At the r2SCAN ΔSCF on r2SCAN+rVV10 geometries level, a surface Si atom (bonded to 2 Ge, and to 2 O of the adsorbate; 1.2 Å below the adsorbate-free surface's top heavy atom) beside reacted O2 (split into O (on Si) and O (on Ge and Si)) on bare Si0.5Ge0.5(100), with buckled dimers (p(2×2)) (coverage 0.82 per nm²) (remark: one random arrangement of the alloy; other products may be lower) shows a core-level Si 2p3/2 binding energy (from the vacuum level of the adsorbate-free surface, calibrated to one measured line) of 105.74 eV, a core-level Si 2p3/2 binding-energy shift (relative to the substrate's own line) of 1.53 eV, an initial-state part of the Si 2p3/2 shift (relative to the substrate's own line) of 1.03 eV and a final-state (screening) part of the Si 2p3/2 shift (relative to the substrate's own line) of 0.50 eV.
At the r2SCAN ΔSCF on r2SCAN+rVV10 geometries level, a Si atom (in C3H9ClSbSeSi; bonded to 3 C and Se) of the adsorbed product of the step O-SbCl2* + Se(SiMe3)2 → O-SbCl(Se(SiMe3))* + SiMe3Cl (earlier: SbCl3 binds at O-H and loses Cl as HCl) on SiO2(101) (α-cristobalite, single SiOH: 4.9 nm⁻²) (at a coverage of 0.61/nm²) (remark: its lab check passed, but had no case like this; the product may have lower forms; less sure, as electrons probably drifted into a level that the hole pulls down) shows a core-level Si 2p3/2 binding energy (from the vacuum level of the adsorbate-free surface, calibrated to one measured line) of 105.91 eV, a core-level Si 2p3/2 binding-energy shift (relative to the substrate's own line) of -2.73 eV and a final-state (screening) part of the Si 2p3/2 shift (relative to the substrate's own line) of -0.82 eV.
At the r2SCAN ΔSCF on r2SCAN+rVV10 geometries level, a Si atom (in Cl4H3N2Si2; bonded to N, Cl and Si, and to N of the surface) of the adsorbed product of the step N-Si(SiCl3)Cl2* + N2H4 → N-Si(SiCl3)Cl(NHNH2)* + HCl (earlier: Si2Cl6 binds at N-H and loses Cl as HCl; SiCl3 = trichlorosilyl) on β-Si3N4 (0001) facet functionalized with NH2 at 6.0/nm² and NH at 6.0/nm² (at a coverage of 0.67/nm²) (remark: its lab check passed, but had no case like this; the product may have lower forms) shows a core-level Si 2p3/2 binding energy (from the vacuum level of the adsorbate-free surface, calibrated to one measured line) of 105.99 eV, a core-level Si 2p3/2 binding-energy shift (relative to the substrate's own line) of 1.32 eV, an initial-state part of the Si 2p3/2 shift (relative to the substrate's own line) of 1.24 eV and a final-state (screening) part of the Si 2p3/2 shift (relative to the substrate's own line) of 0.08 eV.